Computed values

| compound | space group | case | theory | result | measured |
|---|---|---|---|---|---|
| Fe3Pt2Pd3Ni4 | P2/m | cobalt substitutional on platinum (Co_Pt), 1-in-4 replacement | PBEsol | lattice parameter a 5.236 Å; cell parameter along the b axis 3.636 Å; lattice parameter c 8.241 Å; average nearest-neighbor distance at the 12-coordinate dopant site 2.561 Å; per-atom volume change ΔV/V_0 -1.725 % | - |
| SnCd2F6 | I4/mmm | - | PBE | lattice parameter a 3.940 Å; lattice parameter c 16.98 Å; density ρ 5.763 g/cc; mean distance to the closest neighbouring atom 2.403 Å; shortest interatomic distance 2.387 Å | - |
| wurtzite boron nitride | - | with +1.5% equibiaxial strain applied parallel to (0001) | PBE | lattice parameter a 2.594 Å; lattice parameter c 4.217 Å | unstrained BN (wurtzite, P63mc): a = 2.553, c = 4.228 Å (XRD) |
| HfTi2N3 | I4/mmm | vanadium substitutional on hafnium, 1-in-5 replacement | PBEsol | lattice parameter a 3.038 Å; lattice parameter c 12.87 Å; average nearest-neighbor distance at the 6-coordinate dopant site 2.119 Å; per-atom volume change ΔV/V_0 -2.193 % | - |
| Ta2CuAl | Pmmm | - | PBE | lattice parameter a 2.838 Å; cell parameter along the b axis 4.012 Å; lattice parameter c 5.595 Å; density ρ 11.79 g/cc; mean distance to the closest neighbouring atom 2.784 Å; shortest interatomic distance 2.771 Å | - |
| MgCd3Te4 | R3m | - | PBEsol | lattice parameter a 4.583 Å; lattice parameter c 44.80 Å | - |
| TiTaGe2Si2 | F222 | - | PBEsol | lattice parameter a 4.883 Å; cell parameter along the b axis 8.420 Å; lattice parameter c 8.687 Å; density ρ 8.002 g/cc; mean distance to the closest neighbouring atom 2.574 Å; shortest interatomic distance 2.559 Å | - |
| tetragonal tungsten disilicide | - | - | PBEsol | lattice parameter a 3.204 Å; lattice parameter c 7.820 Å; density ρ 9.930 g/cc; mean distance to the closest neighbouring atom 2.596 Å; shortest interatomic distance 2.590 Å | a = 3.2, c = 7.81 Å (C11b), density = 9.87 g/cm³ (tetragonal, theoretical density) |